First-principles data

CuMnGe [P6<sub>3</sub>mc] by r2SCAN => maximum on-site magnetic moment 3.95 Bohr magnetons, magnetisation μ<sub>0M</sub> 1.04 T, abs((N_↑ − N_↓)/(N_↑ + N_↓)) at E<sub>F</sub> 26 %, E(lowest non-FM order) − E(FM) 51 meV per magnetic atom
HfF<sub>4</sub> [P4/nbm] by r2SCAN+rVV10 => volumetric mass density 7.06 g/cm³, cohesive energy (E<sub>coh</sub>) 6.07 eV/atom [observed: HfF4 (C2/c): cohesive energy = 5.97 eV per atom (heats of formation); HfF4 (monoclinic, C2/c): density = 7.1 g/cm³ (298 K)]